Computed values

Q: What does DFT (PBEsol) give for a single Os adatom on Rh(110) (remark: the same calculation in r2SCAN+rVV10 missed its lab check on barriers; functionals disagree on its spin)?
A: The hopping diffusion barrier in the easiest direction is 0.694 eV, the hopping diffusion barrier in the second easiest direction is 2.205 eV and the barrier for exchange with a surface atom is 0.659 eV.

Task: estimate the hybrid DFT (HSE06) result for interstitial O near SiO2 on the (0001) and (000-1) faces of 4H-SiC (5.0 Å into a-SiO2 from interface 2 (C-face 4H-SiC(000-1)/SiO2), coordinated by 2 Si in charge state 0, by 2 Si in charge state -2) (remark: one site in one model; includes a wider rearrangement of the stack; the defect moves or rebonds away from this site; not converged with the cell's size; its depth differs with its charge; this method missed its lab check; includes rebonding).
Answer: mass-weighted displacement ΔQ between the charge states (-1/-2) 15.5 amu^½ Å

Q: What does rev-vdW-DF2 give for the Al[CH3CH(CH2)CH3]2F adsorbate on the Al-terminated NiAl(100) slab (remark: some starts fell apart, so it may be short-lived)?
A: The zero-point energy change on adsorption is -0.08 eV, the net Bader charge on the adsorbate is -0.59 e, the work function change on adsorption (one adsorbate per 1.49 nm²) is -0.26 eV and the highest harmonic wavenumber of the adsorbate is 2993 cm-1.

Task: estimate the DFT (r2SCAN) result for interstitial Na at the perfect screw dislocation in Si (Fd-3m) (Burgers vector 1/2⟨110⟩, line along ⟨110⟩, core structure: glide set, reconstructed with a double period, one defect per 15.4 Å of line).
Answer: distance from Na to its nearest atom (at the core, charge +1) 2.74 Å, Löwdin charge of Na (at the core, charge +1) 0.75 e, distance of its best site from the core's centre (charge +1) 1.5 Å and excess Voronoi volume of its best site in the clean core (charge +1) 4.1 %

Q: What does B2GP-PLYP-D3(BJ)//ωB97X-D3(BJ) give for the gas-phase dissociative ionization e⁻ + PdMe2(PMe3) → PdMe2⁺ + PMe3 + 2 e⁻ (remark: not checked against measurements)?
A: The thermochemical threshold energy at 0 K is 9.67 eV.

Q: What does rev-vdW-DF2 give for an ordered monolayer of the sulfonic acid C10H5F17O3S (R-SO3H → RSO3* + H*, R = 1H,1H,2H,2H-perfluorodecyl, H* on a surface anion) on unmodified GaN (10-10) surface (packing density 2.03 molecules/nm², 1 per supercell) (remark: this kind of calculation missed its lab check; such changes were mostly too negative)?
A: The change in work function on coating (the step in the vacuum level, with no band bending) is 0.45 eV.

Task: estimate the DD-PBE0 on HSE06 geometries result for the Y–Ca complex (YAl–CaAl) in w-aluminium nitride (charge +1, spin 1, about Cs symmetry, nucleus: Al with 4 N at 1.86 to 1.90 Å, 1.9 Å from the atom with the most spin, mean of 2 alike).
Answer: quadrupole coupling eQVzz/h of ²⁷Al 6.61 MHz and net spin on the atom (in its Voronoi cell) -0.004 electrons

Task: estimate the HSE06 on r2SCAN+rVV10 geometries result for antipolar orthorhombic (Pbca) Hf0.5Zr0.5O2 with La on 12.5% of the cation sites and Mo on 6.25% of the cation sites (stress-free, one quasi-random Hf13Zr13La4Mo2O64 cell) (remark: not checked against measurements).
Answer: calculated band gap (counting any defect levels) 3.04 eV

Q: What does DD-PBE0 on HSE06 geometries give for In on Sn's site in rutile SnO2 (P42/mnm) (charge +1, spin 1, about C2v symmetry, nucleus: Sn with 6 O at 2.00 to 2.17 Å, 2.17 Å from the atom with the most spin, mean of 2 alike) (remark: the isotropic part lacks core polarization)?
A: The isotropic ¹¹⁹Sn hyperfine coupling a is 59.7 MHz and the axial ¹¹⁹Sn hyperfine coupling b (A∥ = a + 2b) is 2.26 MHz.

Q: What does DFT (r2SCAN) give for an O atom (bonded to 4 Zn; 3.59 Å from the defect) at an O vacancy (charge 0; the missing O was bonded to 1 Ga and 3 Zn; nearest metals Zn at 1.2 Å, Ga at 1.9 Å, Zn at 2.3 Å, Zn at 2.6 Å and Zn at 3.6 Å) in amorphous In-Ga-Zn-O (In:Ga:Zn = 2:1:2) (remark: not checked against measurements; a learned potential made the glass; with the core hole its sign may differ)?
A: The initial-state O 1s binding-energy shift (relative to its element's mean in the defect-free film) is 0.21 eV and the initial-state O 1s binding-energy shift (relative to the same atom without the defect) is 0.06 eV.

Task: estimate the r2SCAN+rVV10 result for a C atom (bonded to H and 2 C; C-C 1.37 to 1.46 Å) of intact adsorbed Pt(MeCp)Me3 on bare cubic TaN(100), distorted (coverage 0.65 per nm²) (remark: the thin slab distorts; the surface is metastable, as it has a lower form; partly dissociated, with a bond stretched by over 18%).
Answer: bond length C-H 1.08 Å and height above the adsorbate-free surface's top heavy atom 2.1 Å

Q: What does r2SCAN+rVV10//rev-vdW-DF2 give for cyclo[CH(CH3)CH2CH2CH2CH2] adsorbed on Si-terminated HfSi(210) (axes b < c < a) (remark: the same calculation in rev-vdW-DF2 missed its lab check on binding energies)?
A: The harmonic free energy of adsorption at 10 Pa (200 °C) is 0.55 eV, the harmonic free energy of adsorption at 10 Pa (300 °C) is 0.81 eV and the harmonic free energy of adsorption at 10 Pa (400 °C) is 1.06 eV.